Calculated properties

* Al$_2$Zr$_5$C$_3$ (No. 166): r2SCAN volume 16.6 Å^3/atom
* Sr2ZnSbP (Cmc21): HSE06 + SOC Seebeck tensor component S$_{aa}$ at 300 K without doping 705 μV/K, Seebeck tensor component S$_{aa}$ at 600 K without doping 362 μV/K, Seebeck tensor component S$_{aa}$ at 900 K without doping 252 μV/K, S$_b$ (undoped, 300 K) 785 μV/K, S$_b$ (undoped, 600 K) 510 μV/K, S$_b$ (undoped, 900 K) 397 μV/K
* HfCr$_3$Cu$_2$Se$_8$ (No. 166): r2SCAN (remark: without LO-TO splitting) highest phonon wavenumber at q = 0 (without LO–TO splitting) 273 cm^-1
* wurtzite-stannite CdCu$_2$GeS$_4$ (No. 31): r2SCAN (remark: signs depend on the cell's orientation) ionic Pockels tensor component r$_{33}$^ion -0.89 pm/V, ionic Pockels tensor component r$_{23}$^ion 1.12 pm/V, ionic Pockels tensor component r$_{42}$^ion 0.53 pm/V, ionic Pockels tensor component r$_{51}$^ion 0.57 pm/V, ionic Pockels tensor component r$_{13}$^ion 0.30 pm/V
* BaLi$_2$SiSe$_4$ (No. 121): r2SCAN+rVV10 vibrational contribution to the free energy at 50 K 35 meV atom⁻¹, vibrational contribution to the free energy at 100 K 31 meV atom⁻¹, vibrational contribution to the free energy at 200 K 11 meV atom⁻¹, vibrational contribution to the free energy at 298 K -18 meV atom⁻¹, vibrational contribution to the free energy at 600 K -151 meV atom⁻¹, vibrational contribution to the free energy at 1000 K -386 meV atom⁻¹
* FeGeS (No. 14): r2SCAN static dielectric constant 33.8
* Pt$_3$Co$_{13}$ (No. 187): r2SCAN pressure shift rate of the highest-frequency vibrational mode 2.9 cm-1/GPa, mode Grüneisen parameter γ of the highest optical phonon 2.33, minimum Grüneisen coefficient of vibrational modes with wavenumbers of at least 50 cm-1 1.4, bulk modulus (K) 220 GPa
* HfSr$_6$O$_8$ (No. 225): r2SCAN Sr phonon band center 145 cm^-1, Hf phonon band center 157 cm^-1, O phonon band center 352 cm^-1
* Bi$_2$Se$_3$ (No. 11): r2SCAN+rVV10 square root of the per-axis mean-square displacement (MSD) of Bi at 0 K 0.039 angstrom, square root of the per-axis mean-square displacement (MSD) of Se at 0 K 0.047 angstrom
* 3R-WS$_2$: r2SCAN+rVV10 square root of the per-axis mean-square displacement (MSD) of W at 298 K 0.063 angstrom, square root of the per-axis mean-square displacement (MSD) of S at 298 K 0.073 angstrom
* HfCaF$_6$ (No. 225): r2SCAN optical dielectric constant 1.88, ionic permittivity 3.29, index of refraction 1.37, birefringence Δn 0.000, normal-incidence reflectivity from ε$_∞$ 0.024, electronic contribution to the polarizability 8.30 Å³ per formula unit
* MoCrSr$_4$O$_8$ (No. 12): r2SCAN+U (remark: without LO-TO splitting) highest phonon wavenumber at q = 0 (without LO–TO splitting) 839 cm^-1
* BeCs$_2$F$_4$ (No. 62): r2SCAN vibrational contribution to the free energy at 50 K 49 meV atom⁻¹, vibrational contribution to the free energy at 100 K 43 meV atom⁻¹, vibrational contribution to the free energy at 200 K 23 meV atom⁻¹, vibrational contribution to the free energy at 298 K -7 meV atom⁻¹, vibrational contribution to the free energy at 600 K -137 meV atom⁻¹, vibrational contribution to the free energy at 1000 K -365 meV atom⁻¹
* NpP$_4$S$_{12}$ (No. 88): r2SCAN d$_{NN}$(P–S) 1.99 angstrom, d$_{NN}$(Np–S) 2.82 angstrom
* WAl$_2$O$_6$ (No. 136), electrons: HSE06 + SOC thermopower at 600 K for a doping level of 1e+18 cm⁻³ -599 μV/K, thermopower at 600 K for a doping level of 1e+19 cm⁻³ -402 μV/K, thermopower at 600 K for a doping level of 1e+20 cm⁻³ -212 μV/K, thermopower at 600 K for a doping level of 1e+21 cm⁻³ -71 μV/K
* MnCuCaTe$_3$ (No. 11), at a temperature of 300 K: r2SCAN+rVV10 median velocity of phonons carrying heat along the best-conducting direction 1.5 km s⁻¹, median phonon lifetime (heat-carrying modes, κ$_{max}$ direction) 6.8 ps